First-principles data

1. alpha-Al2O3 (space group R-3c), Y on Al's site, neutral: PBEsol Y-O bond length (3 nearest O atoms) 2.05 Å, k<sub>stretch</sub>(Y–O) for the 3 nearest O atoms 14.7 eV/Å², yttrium–oxygen separation for the 4th to 6th closest neighbouring oxygen atoms 2.29 Å, k<sub>stretch</sub>(Y–O) for the 4th–6th nearest O 3.4 eV/Å²